Computed values

According to r²SCAN, Rh$_{3}$Er$_{2}$Ge in #166 has a ρ of 11.47 g/cm3 and a DOS(E$_{F}$) of 0.52 per eV per atom. At the r²SCAN level, Al$_{4}$ZnAs$_{4}$Se in #160 shows a ρ of 4.01 g/cm3, an energy above the lowest-energy combination of other phases of 3 meV/atom and a cohesive energy per atom of 3.65 eV atom⁻¹. According to r2SCAN+rVV10, HoVO4 in I41/amd has a ρ of 5.96 g/cm3 and an energy above the lowest-energy combination of other phases of -188 meV/atom. At the r2SCAN+rVV10 level, Zr$_{4}$O$_{5}$N$_{2}$ in #8 shows a ρ of 5.90 g/cm3, an energy above the lowest-energy combination of other phases of 262 meV/atom and a cohesive energy per atom of 7.28 eV atom⁻¹. At the PBEsol level, Sc2Zr5O13 in R3 shows a ρ of 5.53 g/cm3 and an energy above the lowest-energy combination of other phases of 36 meV/atom. In experiments on Sc2Zr5O13 (R-3), the density is 5420 kg/m³. According to HSE06, Ti$_{3}$Sm$_{2}$Na$_{2}$O$_{10}$ in #139 has a ρ of 5.28 g/cm3 and an energy above the lowest-energy combination of other phases of 49 meV/atom. At the r2SCAN+U level, K$_{4}$Fe$_{4}$P$_{5}$O$_{20}$ in #9 shows a ρ of 3.14 g/cm3 and an energy above the lowest-energy combination of other phases of 0 meV/atom. At the r2SCAN+rVV10 level, GaAlCl4 in Pnna shows a ρ of 2.52 g/cm3, an energy above the lowest-energy combination of other phases of 30 meV/atom and a cohesive energy per atom of 3.53 eV atom⁻¹. According to r2SCAN+rVV10, Ni$_{3}$Gd$_{2}$Si in #166 has a ρ of 9.32 g/cm3, an energy above the lowest-energy combination of other phases of 55 meV/atom, a cohesive energy per atom of 5.21 eV atom⁻¹ and a DOS(E$_{F}$) of 0.59 per eV per atom. At the r²SCAN level, BaMg6O(AsO4)4 in R-3m shows a ρ of 4.27 g/cm3, an energy above the lowest-energy combination of other phases of 154 meV/atom and a cohesive energy per atom of 4.74 eV atom⁻¹. According to r2SCAN+U, CaCu3V4O12 in R-3 has a ρ of 5.37 g/cm3, an energy above the lowest-energy combination of other phases of 17 meV/atom and a DOS(E$_{F}$) of 0.06 per eV per atom. At the r2SCAN+rVV10 level, MgHgO2 in R-3m shows a ρ of 8.12 g/cm3, an energy above the lowest-energy combination of other phases of 1 meV/atom and a cohesive energy per atom of 3.80 eV atom⁻¹. According to r²SCAN, Y15Au16In in Fm-3m (no spin) has a ρ of 10.43 g/cm3, a cohesive energy per atom of 4.62 eV atom⁻¹ and a DOS(E$_{F}$) of 0.522 per eV per atom. According to r²SCAN, CuCo$_{2}$Ge$_{2}$ in #51 has a ρ of 8.62 g/cm3, an energy above the lowest-energy combination of other phases of 25 meV/atom, a cohesive energy per atom of 4.28 eV atom⁻¹ and a DOS(E$_{F}$) of 0.41 per eV per atom. According to r²SCAN, TaZr$_{3}$N$_{4}$ in #166 has a ρ of 9.10 g/cm3, an energy above the lowest-energy combination of other phases of 98 meV/atom, a cohesive energy per atom of 7.23 eV atom⁻¹ and a DOS(E$_{F}$) of 0.34 per eV per atom. At the r2SCAN+rVV10 level, Al$_{2}$RhMn in #123 shows a ρ of 6.62 g/cm3, an energy above the lowest-energy combination of other phases of 35 meV/atom, a cohesive energy per atom of 4.90 eV atom⁻¹ and a DOS(E$_{F}$) of 0.32 per eV per atom. At the r²SCAN level, AlZn$_{2}$CuSe$_{4}$ in #121 shows a ρ of 5.04 g/cm3, an energy above the lowest-energy combination of other phases of -1 meV/atom and a cohesive energy per atom of 3.37 eV atom⁻¹. According to r²SCAN, GaTiGe in #63 has a ρ of 6.66 g/cm3, an energy above the lowest-energy combination of other phases of 17 meV/atom, a cohesive energy per atom of 4.26 eV atom⁻¹ and a DOS(E$_{F}$) of 0.50 per eV per atom. According to r2SCAN+rVV10, Sn$_{8}$Ni$_{3}$La$_{4}$ in #25 has a ρ of 7.59 g/cm3, an energy above the lowest-energy combination of other phases of 0 meV/atom, a cohesive energy per atom of 4.70 eV atom⁻¹ and a DOS(E$_{F}$) of 0.45 per eV per atom. At the r²SCAN level, ReTi in #221 shows a ρ of 13.00 g/cm3, an energy above the lowest-energy combination of other phases of 49 meV/atom, a cohesive energy per atom of 6.54 eV atom⁻¹ and a DOS(E$_{F}$) of 0.71 per eV per atom. At the r²SCAN level, Sn$_{3}$Hg$_{8}$Ba$_{3}$ in #71 shows a ρ of 9.72 g/cm3, an energy above the lowest-energy combination of other phases of 40 meV/atom, a cohesive energy per atom of 1.84 eV atom⁻¹ and a DOS(E$_{F}$) of 0.42 per eV per atom. According to r²SCAN, Sc$_{3}$YO$_{6}$ in #11 has a ρ of 4.62 g/cm3, an energy above the lowest-energy combination of other phases of 43 meV/atom and a cohesive energy per atom of 7.13 eV atom⁻¹. At the r2SCAN+U level, NiGeO$_{2}$ in #4 shows a ρ of 4.37 g/cm3 and an energy above the lowest-energy combination of other phases of 290 meV/atom. At the r²SCAN level, WRh4Zn3 in P4/mmm shows a ρ of 11.98 g/cm3, an energy above the lowest-energy combination of other phases of 14 meV/atom, a cohesive energy per atom of 4.68 eV atom⁻¹ and a DOS(E$_{F}$) of 0.28 per eV per atom. According to r²SCAN, Ba24BiSc23O60 in Pm has a ρ of 5.37 g/cm3, an energy above the lowest-energy combination of other phases of 23 meV/atom and a cohesive energy per atom of 6.27 eV atom⁻¹. According to r²SCAN, Al$_{35}$SiAs$_{36}$ in #164 has a ρ of 4.69 g/cm3, an energy above the lowest-energy combination of other phases of 321 meV/atom, a cohesive energy per atom of 3.54 eV atom⁻¹ and a DOS(E$_{F}$) of 0.13 per eV per atom. According to r²SCAN, barium aluminum oxide in #19 has a ρ of 4.07 g/cm3, an energy above the lowest-energy combination of other phases of -22 meV/atom and a cohesive energy per atom of 6.27 eV atom⁻¹. As measured, BaAl2O4 (P63) has a density of 3.99 g/cm³. At the r2SCAN+rVV10 level, Sc2RuAu in Fm-3m shows a ρ of 9.21 g/cm3, an energy above the lowest-energy combination of other phases of 83 meV/atom, a cohesive energy per atom of 5.44 eV atom⁻¹ and a DOS(E$_{F}$) of 0.53 per eV per atom. At the r²SCAN level, TiAg$_{2}$Cs$_{2}$S$_{4}$ in #132 shows a ρ of 4.31 g/cm3, an energy above the lowest-energy combination of other phases of -58 meV/atom and a cohesive energy per atom of 3.82 eV atom⁻¹. At the r²SCAN level, inverse spinel magnesium indate in #74 shows a ρ of 6.02 g/cm3, an energy above the lowest-energy combination of other phases of 33 meV/atom and a cohesive energy per atom of 4.69 eV atom⁻¹. According to r²SCAN, HgMg$_{2}$Te$_{3}$ in #36 has a ρ of 5.09 g/cm3, an energy above the lowest-energy combination of other phases of 13 meV/atom and a cohesive energy per atom of 2.54 eV atom⁻¹. At the r²SCAN level, Ni$_{6}$Gd$_{3}$Si$_{2}$ in #229 shows a ρ of 8.69 g/cm3, an energy above the lowest-energy combination of other phases of -3 meV/atom, a cohesive energy per atom of 5.07 eV atom⁻¹ and a DOS(E$_{F}$) of 0.32 per eV per atom.